When an M-phase (P21/c) Hf₀.₅Zr₀.₅O₂ (110) film with 8 layers of metal ions and vacuum on both sides (alternating Hf/Zr planes, 3 extra O in peroxide form per face per 38 Å² cell) is calculated with one-shot HSE06 on r2SCAN+rVV10 orbitals and geometries (remark: not checked against measurements; the k-mesh can miss a band edge), the E_vac − E_VBM at the surface with the higher E_vac is 7.99 eV, the E_vac − E_VBM at the surface with the lower E_vac is 7.49 eV, the EEA on the high-vacuum-level side of the film is 3.54 eV, the χ (surface with lower E_vac) is 3.03 eV and the calculated energy gap (counting any surface states) is 4.5 eV. We ran HISS on an N vacancy plus Cl close to the interface between SiO₂ and the (11̄00) face of GaN (GaN side of interface 1, d = 0.5 Å) (remark: one site in one model; the defect moves or rebonds away from this site; includes a wider rearrangement of the stack; not checked against measurements) and found that its reaction energy ΔE of passivation by atom exchange with Cl₂ molecules, for a Fermi level in the middle of the GaN band gap (ΔE < 0 if exothermic) is -1.80 eV and its defect passivation reaction energy from HCl evolving 1/2 H₂, exothermic negative, EF at midgap of GaN is -0.78 eV.